First-principles data

ZrNi4Sn in F-43m / MS-B86bl / calculated E_g: 0.00 eV
MoNi3Zn2 in P4/mmm / mBEEF / average volume per atom: 11.9 Å³/atom